Si, gallium-zinc pair (GaSi–ZnSi), charge 0, spin 1/2, about Cs symmetry, nucleus: Si with 3 Si at 2.34 to 2.37 Å and 1 Ga at 2.38 Å, 4.53 Å from the atom with the most spin, mean of 2 alike | PBEsol on HSE06 geometries (remark: probably depends on the cell's size; the isotropic part lacks core polarization) | A_iso(²⁹Si) -2.90 MHz | b(²⁹Si) (A∥ = a + 2b) -2.76 MHz